Formula; Symmetry; System; Method; Remark; Result
BrFN2Ti2; No. 25; -; GLLB-SC; -; calculated smallest direct gap 1.686 eV
ordered Cd0.75Hg0.25Te; No. 221; -; GGA-PBE; doubtful: it includes the strain energy of another functional's geometry; energy of mixing from CdTe and HgTe in the Fm-3m structure -0.362 meV/atom
Au5La2Pd5; No. 164; Zr on the La site, substitution level 1/6; PET-OMat-S (machine-learned potential); -; substitution energy 1.82 eV
ordered In0.5Ga0.5Sb(11-20) surface; No. 156; 6.8 Å thick; HSE; -; electron affinity 4.19 eV
tetragonal SiS2; I-42d; (110) surface, 7.6 Å film; MS2; -; electron affinity 4.26 eV
AlGaIn2N4; No. 82; Cd on the Ga site, substitution level 1/4; GGA-PBE; doubtful; calculated widest gap near the Fermi level 0.540 eV
Co2Cu(001) surface; No. 10; 6.1 Å thick; r2SCAN+rVV10; doubtful: it includes the strain energy of another functional's geometry; surface energy 2.09 J/m2
AlAsGaSb(11-20) surface; No. 160; 12.6 Å thick; GGA-PBEsol; -; surface energy 0.57 J/m2